According to r2SCAN-D4//ωB97X-D3(BJ), the gas-phase dissociative ionization e⁻ + Hf(OMe)4(OH2) → Hf(OMe)4 + H2O⁺ + 2 e⁻ (remark: not checked against measurements) has a thermodynamic threshold (T = 0 K) of 12.81 eV.
According to CCSD(T)//ωB97X-D3(BJ), the gas-phase dissociative ionization e⁻ + Nb(O)Me2 → NbMe2⁺ + O + 2 e⁻ (remark: not checked against measurements; some of this molecule's thresholds have a large triples correction) has a thermodynamic threshold (T = 0 K) of 14.62 eV.
According to ωB97M-V//ωB97X-D3(BJ), the gas-phase dissociative ionization e⁻ + SnCpMe3 → SnMe3⁺ + Cp + 2 e⁻ (remark: not checked against measurements) has a thermodynamic threshold (T = 0 K) of 8.74 eV.
According to r2SCAN-D4//ωB97X-D3(BJ), the gas-phase dissociative ionization e⁻ + ScCl3(OMe2) → ScCl2(OMe2) + Cl⁺ + 2 e⁻ (remark: not checked against measurements) has a thermodynamic threshold (T = 0 K) of 18.31 eV.
According to CCSD(T)//ωB97X-D3(BJ), the polar dissociation of an isolated SiS2 molecule to SiS⁺ and S⁻ by electron impact (remark: not checked against measurements) has a thermodynamic threshold (T = 0 K) of 11.68 eV.
According to PBE0-D3(BJ)//ωB97X-D3(BJ), the gas-phase ion-pair formation e⁻ + TaCl(OEt) → TaCl⁻ + OEt⁺ (rearranged) + e⁻ (remark: not checked against measurements; a ground state's spin is unsure) has a thermodynamic threshold (T = 0 K) of 10.53 eV.
According to r2SCAN-D4//ωB97X-D3(BJ), gas-phase Ge(OH)⁺ production via e⁻ + Ge(OH)2 → Ge(OH)⁺ + OH + 2e⁻ (remark: not checked against measurements) has a thermodynamic threshold (T = 0 K) of 11.43 eV.
At the PBE0-D3(BJ)//ωB97X-D3(BJ) level, the gas-phase dissociative electron attachment e⁻ + Ni(CO)3(NMe3) → Ni(CO)3⁻ + NMe3 (remark: not checked against measurements) shows a thermodynamic threshold (T = 0 K) of -0.49 eV.
At the r2SCAN-D4//ωB97X-D3(BJ) level, the gas-phase dissociative electron attachment e⁻ + TeMe(SH) → Te(SH)⁻ + CH3 (remark: not checked against measurements) shows a thermodynamic threshold (T = 0 K) of 0.04 eV.
At the CCSD(T)//ωB97X-D3(BJ) level, the gas-phase dissociative electron attachment e⁻ + MgH(OEt) → MgH⁻ + OEt (remark: not checked against measurements; a structure keeps a stray imaginary mode) shows a thermodynamic threshold (T = 0 K) of 3.41 eV.
At the CCSD(T)//ωB97X-D3(BJ) level, dissociative electron attachment to gas-phase BH(AsH3) giving B(AsH3)⁻ (a weakly bound complex of fragments) + H (remark: not checked against measurements; a ground state's spin is unsure; a species has a lower, rearranged form; the neutral has a lower form) shows a thermodynamic threshold (T = 0 K) of 2.70 eV.
At the B2GP-PLYP-D3(BJ)//ωB97X-D3(BJ) level, the gas-phase electron-impact dissociative ionization SiClI2 + e⁻ → I⁺ + SiClI + 2e⁻ (remark: not checked against measurements) shows a thermodynamic threshold (T = 0 K) of 11.82 eV.
At the B2GP-PLYP-D3(BJ)//ωB97X-D3(BJ) level, dissociative electron capture by gaseous Cr(CO)3 to form the Cr(CO)2⁻ anion and neutral CO (remark: not checked against measurements; a ground state's spin is unsure) shows a thermodynamic threshold (T = 0 K) of 0.62 eV.
At the PBE0-D3(BJ)//ωB97X-D3(BJ) level, the process Si(SiCl3)Cl(g) + e⁻ → Si(SiCl3)⁺(g, rearranged) + Cl(g) + 2e⁻ (remark: not checked against measurements) shows a thermodynamic threshold (T = 0 K) of 11.58 eV.
According to ωB97M-V//ωB97X-D3(BJ), the gas-phase dissociative ionization e⁻ + Hthd → (CH3)2CC(OH)CHC(O)C(CH3)3 + CH3⁺ + 2 e⁻ (parent molecule: 2,2,6,6-tetramethyl-3,5-heptanedione (enol)) has a thermodynamic threshold (T = 0 K) of 12.90 eV.
At the r2SCAN-D4//ωB97X-D3(BJ) level, the gas-phase dissociative electron attachment e⁻ + guan → (CH3)2CHNC(N(CH3)2)NC(CH3)2 + H⁻ (parent molecule: the neutral radical of the N,N'-diisopropyl-2-dimethylamidoguanidinato ligand) (remark: not checked against measurements) shows a thermodynamic threshold (T = 0 K) of 0.55 eV.